At the r²SCAN level, Ga3Cu4MgCa2 in P-4m2 shows a Mg NQCC (absolute value) of 1.34 MHz and a highest NQR transition frequency for Mg of 0.403 MHz.